DFT results

r²SCAN gives Pr2SeS2 (Pnma) (temperature: 300, doping: 20) a complexity factor Nv*K* at a hole doping level of 10²⁰ cm⁻³ and T = 300 K of 1.2, a peak thermoelectric power factor (PF) for holes at 300 K with a constant relaxation time of 10 fs of 5.8 μW/(cm K²), a peak thermoelectric power factor (PF) for holes along the most favourable axis at 300 K with a constant relaxation time of 10 fs of 7.5 μW/(cm K²) and a best-to-worst-axis S²σ ratio at 300 K, at the hole concentration that maximizes the best-axis S²σ of 1.7.